Simulation summary

| crystal | symmetry | system | functional | remark | result |
|---|---|---|---|---|---|
| trigonal Ge2Au2Te5 | No. 164 | P-3m1 order with 0% unlike pairs | vdW-DF-cx | doubtful: it includes the strain energy of another functional's geometry | E_form 0.0 eV atom⁻¹ |
| rhombohedral ScIn2AlO6 | No. 146 | +1.2% biaxial strain in the (0001) plane | PBEsol | - | atomic volume 11 Å³ per atom |